{"compound": "ordered Hg0.2Mg0.8Te", "space_group": "R3m", "method": "GGA-PBEsol", "hole eff. mass (directional harmonic avg.) [m0]": 0.208}
{"compound": "Sr2CuF8", "space_group": "C2/m", "system": "constrained to the Ca2CuF8 lattice", "method": "r²SCAN", "⟨dNN⟩ [Å]": 1.978, "avg. NN distance at the Sr site (8 neighbors) [Å]": 2.378}
{"compound": "CdSn5O6", "system": "two-dimensional crystal, strained -0.8% along both in-plane axes", "method": "r²SCAN+rVV10", "remark": "doubtful", "electron affinity (EA) [eV]": 3.37}
{"compound": "Nb3TaVN5", "space_group": "Cm", "method": "r²SCAN", "volume [A^3/atom]": 10.4}